Computed values

| formula | case | method | remark | result |
|---|---|---|---|---|
| amorphous InGaZnO4 with 6.9 OH per nm² | C atom (bonded to 3 H and C; one of 4 alike) of intact adsorbed Si(OEt)4, coverage 0.86 per nm² | HSE06 ΔSCF on r2SCAN+rVV10 geometries | not checked against measurements; one small patch, and a learned potential made the glass; the surface is metastable, as it has a lower form; partly dissociated, with a bond stretched by over 18%; a bond of the surface opens | core-level C 1s binding-energy shift (relative to C bonded to 3 H and C in gaseous Si(OEt)4) -0.95 eV |
| H-terminated Si0.5Ge0.5(100)-(2×1) (one H per dimer atom) | C atom (in CH3; bonded to 3 H, and to Si of the surface) of reacted AlMe3 (split into C2H6Al (on Ge) and CH3 (on Si)), adsorbed at a surface density of 0.82 × 10¹⁴ per cm² | HSE06 ΔSCF on r2SCAN+rVV10 geometries | not checked against measurements; one random arrangement of the alloy; other products may be lower | C 1s XPS chemical shift vs. gas-phase Al(CH3)3 (its C bonded to 3 H and Al) -0.64 eV |
| bare C54-TiSi2(001) | C atom (in C4H10Ga; bonded to 2 H, C and Ga, and to Ti of the surface) of reacted GaEt3 (split into C4H10Ga (on Si and Ti) and C2H5 (on Si and Ti)), coverage 0.64 per nm² | r2SCAN ΔSCF on r2SCAN+rVV10 geometries | not checked against measurements; the thin slab distorts; the surface is metastable, as it has a lower form; other products may be lower | core-level C 1s binding-energy shift (relative to C bonded to 2 H, C and Ga in gaseous GaEt3, after adding the adsorbate-free surface's work function) -1.13 eV; initial-state part of the C 1s shift (relative to C bonded to 2 H, C and Ga in gaseous GaEt3, after adding the adsorbate-free surface's work function) 1.27 eV; final-state (screening) part of the C 1s shift (relative to C bonded to 2 H, C and Ga in gaseous GaEt3, after adding the adsorbate-free surface's work function) -2.40 eV |
| a-Al2O3 with OH coverage of 7.2 nm⁻² | C atom (bonded to 3 H and O; one of 4 alike) of intact adsorbed Hf(OMe)4, adsorbed at a surface density of 0.90 × 10¹⁴ per cm² | HSE06 ΔSCF on r2SCAN+rVV10 geometries | not checked against measurements; one small patch, and a learned potential made the glass; the surface is metastable, as it has a lower form; partly dissociated, with a bond stretched by over 18%; a bond of the surface opens | C 1s XPS chemical shift from C bound to 3 H and one O in gas-phase hafnium(IV) methoxide -0.64 eV |